First-principles data

1. Cu<sub>7</sub>Cr<sub>8</sub>SbO<sub>32</sub> [P-1]: r2SCAN+U density 4.24 g cm⁻³, ΔE vs. competing phases 44 meV/atom, DOS at E<sub>F</sub> 0.11 per eV per atom
2. Sc<sub>3</sub>Ni<sub>6</sub>Ge<sub>2</sub> [Im-3m]: r²SCAN √⟨v_F²⟩ 1.76 10⁵ m/s, unscreened plasma frequency along a 1.68 eV, b-axis plasma frequency 1.68 eV, ω<sub>p</sub>,c 1.68 eV
3. Ti<sub>2</sub>ZnIn [P4/mmm]: r²SCAN E<sub>form</sub> -0.3 eV per atom
4. K<sub>5</sub>ScO<sub>4</sub> [Pmmn]: an optimally tuned hybrid (PBE-based) calculated E<sub>g</sub>^dir − E<sub>g</sub> (optimally tuned hybrid) 0.00 eV, SR exact-exchange weight from optimal tuning 26.8 %, second central moment of the Wannier function used in the tuning procedure 1.27 Å²
5. Lu<sub>2</sub>Ni<sub>2</sub>In [Cmmm]: r²SCAN E<sub>form</sub> -0.5 eV per atom
6. La<sub>2</sub>SbTe<sub>3</sub> [P-4m2]: r2SCAN+rVV10 modulus of rigidity 33 GPa, elastic modulus (E) 85 GPa
7. SrCd<sub>2</sub> [Imma]: r²SCAN E<sub>form</sub> -0.4 eV per atom
8. ScHfOs<sub>2</sub> [Fm-3m]: r²SCAN cell volume per atom 17 Å³ per atom
9. CaNiSi<sub>2</sub>O<sub>6</sub> clinopyroxene: r2SCAN+U, with HSE06's ε∞ static ε<sub>r</sub> 8 [measured: static permittivity 8.3 (monoclinic C2/c, ceramic, at 8-12 GHz, corrected for porosity)]
10. Mg2MnWO6 [R3]: PBE0 magnetic moment per atom 0.0 μ_B/atom
11. ZrTi<sub>2</sub>Ga<sub>5</sub>(110) surface [P4/mbm]: r2SCAN+rVV10 surface energy 1.8 J/m^2
12. YRu<sub>2</sub>RhB<sub>2</sub> [Cmmm]: r²SCAN bulk modulus K 232 GPa
13. NaGaTe2 [I4/mcm]: r²SCAN r2SCAN high-frequency relative permittivity 8.34
14. CuHg<sub>2</sub>InSe<sub>4</sub> [Cm]: r2SCAN+rVV10 modulus of rigidity 16 GPa, elastic modulus (E) 45 GPa
15. orthorhombic BaCu<sub>2</sub>Se<sub>2</sub>: r²SCAN (remark: another defect is cheaper) formation energy E<sub>f</sub> of the most favorable swap defect between two different elements 3.46 eV
16. CsCl-type YRh(111) surface: r²SCAN WF 3.3 eV
17. TiTa<sub>2</sub>N [P4/nmm]: r²SCAN cell volume per atom 14 Å³ per atom
18. VIr<sub>31</sub> [Pm-3m], spin polarisation off: r²SCAN calculated bandgap energy 0.0 eV
19. Sr<sub>4</sub>BiAsO [I4mm], gap: HSE06, wavelength: 589, thickness: 500: HSE06 (with r2SCAN's spin-orbit coupling added) calculated band gap including spin-orbit coupling 1.27 eV, calculated direct–fundamental bandgap difference ΔE<sub>g</sub> with spin-orbit coupling (SOC) 0.05 eV
20. La24Ga7TiO48 [Cm]: r2SCANh (remark: the magnetic order is undecided) magnetic moment per atom 0.0 μ_B/atom
21. ZrRh<sub>7</sub> [Fm-3m]: r²SCAN √⟨v_F²⟩ 5.37 10⁵ m/s, unscreened plasma frequency along a 6.63 eV, b-axis plasma frequency 6.63 eV, ω<sub>p</sub>,c 6.63 eV
22. Ti6Tl2O [I4/mmm]: r²SCAN bulk modulus K 126 GPa
23. HfZrTc<sub>2</sub> [Fm-3m]: r²SCAN magnetic moment per atom 0.0 μ_B/atom
24. SrPd<sub>2</sub>Al<sub>9</sub> [I4<sub>1</sub>/amd]: r²SCAN cell volume per atom 17 Å³ per atom
25. Ti4SnSb [I4mm]: r²SCAN density 6.28 g cm⁻³, ΔE vs. competing phases 21 meV/atom, cohesion energy 4.54 eV per atom, DOS at E<sub>F</sub> 0.53 per eV per atom
26. Ti<sub>6</sub>SiN<sub>4</sub> [Cmcm]: r²SCAN E<sub>form</sub> -1.6 eV per atom
27. Si<sub>2</sub>Se [Cmcm]: r2SCAN+D4 exfoliation energy 15.1 meV Å⁻²
28. Zr<sub>3</sub>Cu<sub>3</sub>Sn<sub>3</sub>H<sub>2</sub> [P-62m]: r²SCAN cell volume per atom 16 Å³ per atom
29. FeSb<sub>3</sub> skutterudite: r²SCAN E<sub>form</sub> 0.0 eV per atom
30. Ag<sub>2</sub>ZnSiS<sub>4</sub> [I-4]: HSE06+D3 magnetic moment per atom 0.0 μ_B/atom
31. LiGdTe<sub>2</sub> [R-3m]: r²SCAN density 5.90 g cm⁻³, ΔE vs. competing phases -27 meV/atom, cohesion energy 4.05 eV per atom
32. CrSeI [Pmmn]: r2SCAN+rVV10 elongation of the Wulff shape 1.68, equilibrium morphology flatness 3.37, area fraction of the dominant facet family in the Wulff shape 60 %, average surface energy of the equilibrium crystal shape 0.27 J/m^2, formation energy ΔE<sub>f</sub> for a 5 nm crystallite -0.660 eV per atom, sphericity (Wulff construction) 0.663